DFT results

1. GeSb₄S₇ (P2₁/m), (001) facet, outermost layer S, subsurface Ge and, on the other side, outermost layer S, subsurface Sb: r2SCAN+rVV10 mean surface energy 0.21 J/m², mean tensile surface stress averaged over directions 0.2 N/m
2. MnCrS₄ (P2/m): r2SCAN+rVV10 exfoliation energy 21.9 meV/Å², exfoliation energy 71 meV/atom, exfoliation energy from a better stacking 25.9 meV/Å², layer states at Fermi level 0.38 per eV per atom, layer work function 6.36 eV